Calculated properties

a-InGaZnO₄ at a low density of 5.24 g/cm³, O atom (neighbours Zn at 1.95 Å (which has 4 O), Zn at 1.97 Å (4 O), In at 2.12 Å (6 O), In at 2.37 Å (6 O); 2.49 Å from the defect) at interstitial H (charge 0; as H on metal; nearest metals Zn at 1.8 Å, In at 2.4 Å, Zn at 2.6 Å, In at 2.7 Å and Zn at 2.8 Å) by r²SCAN (remark: a learned potential made the glass; the structure isn't a minimum in HSE06; this form is never the stable one in HSE06) -> isotropic hyperfine interaction constant of the ¹⁷O nucleus -33.1 MHz, smallest-magnitude principal component of the oxygen-17 hyperfine interaction -15.4 MHz, intermediate-magnitude principal value of the ¹⁷O hyperfine tensor -15.7 MHz, ¹⁷O hyperfine tensor eigenvalue of greatest magnitude -68.1 MHz
amorphous In-Ga-Zn oxide (In:Ga:Zn = 1:3:2), O atom (neighbours Ga at 1.84 Å (which has 3 O), Ga at 1.88 Å (4 O), Zn at 2.02 Å (4 O); 3.26 Å from the defect) at an O vacancy holding one H (charge 0; as H on metal; the missing O was bonded to 2 Ga and 1 Zn; nearest metals Zn at 1.4 Å, Ga at 1.9 Å, Ga at 2.3 Å, Zn at 3.1 Å and Zn at 3.7 Å) by HSE06 on r²SCAN geometries (remark: not checked against measurements; a learned potential made the glass; this form is never the stable one in HSE06) -> isotropic hyperfine interaction constant of the ¹⁷O nucleus -34.0 MHz, smallest-magnitude principal component of the oxygen-17 hyperfine interaction -23.4 MHz, intermediate-magnitude principal value of the ¹⁷O hyperfine tensor -23.8 MHz, ¹⁷O hyperfine tensor eigenvalue of greatest magnitude -54.9 MHz